First-principles data

With r2SCAN, we obtain for the point defect Va_Co^0 in TiCoPtGa (R3m) (32-atom cell) a spin polarization near E_F of 17.42 %, a total spin magnetic moment of the cell of 1.071 μ_B and a maximum local spin moment of 1.740 μ_B.

With HSE06, we obtain for the point defect Li_Si (site 2 of 3) in HP2-SiS2 (1 in 12) (remark: doubtful) a theoretical widest gap in the density of states around E_F of 1.569 eV.

With LDA, we obtain for the point defect Va_Te^0 (site 2 of 2) in Pb3SSeTe (P3m1) (36-atom cell, from the pure elements) (remark: doubtful: it includes the strain energy of another functional's geometry) a formation energy of 2.26 eV.

With optB88-vdW, we obtain for the point defect Ba_Cs (site 2 of 2) in Cs2GeSe4 (C2/m) (1 in 12) (remark: doubtful: it includes the strain energy of another functional's geometry) a substitutional energy of -0.78 eV.

With r²SCAN+D3(BJ), we obtain for a sheet of Mg2SeI2 (R-3m) (1 layer) an effective mass of electrons of 0.32 m0.

Calculations on a nanosheet of NiV2F12 (P-1) (2 layers) with LDA+U yield an E_vac − E_CBM of 6.78 eV.

With PBEsol, we obtain for Li3Al2GaO6 (C2/m) an ε_∞ (isotropic average) of 3.317 and a polarization-averaged long-wavelength refractive index of 1.821.

Calculations on a sheet of NbSn2S6 (P-31m) (3 layers) with r2SCAN yield a density of electronic states g(E) within roughly 0.2 eV on either side of the Fermi level of 0.211 states/eV per atom.